DFT results

Within PBEsol, a neutral silicon vacancy (V_{Si}) (site 8 of 8) in GeSi₂ in No. 8 (36-atom supercell) is found to have an average displacement of first-nearest-neighbor atoms away from the defect site of -0.214 Å and a maximum atomic displacement in the host lattice of 0.346 Å.